Computed values

With TASK, we obtain for substitutional nitrogen (N_O) near the interface in an amorphous HfO2-on-InGaZn4O7 stack, both layers amorphous (1.7 Å from interface 2 in a-HfO2, coordinated by 3 Hf) (remark: one site in one model; a metastable level in HSE06; includes a wider rearrangement of the stack; the same calculation in HSE06 missed its lab check) a transition level above valence band of amorphous InGaZn4O7 (0/-1) of 0.91 eV.